At the PET-MAD-S 1.6+D3(BJ) (machine-learned potential) level, NaAu3HfTe4 [P-43m, #215] (ε_biax = +1.2% in the (001) plane) shows an energy relative to the unstrained cell of 1.387 meV/atom and a mean in-plane stress, positive in tension of 0.625 GPa.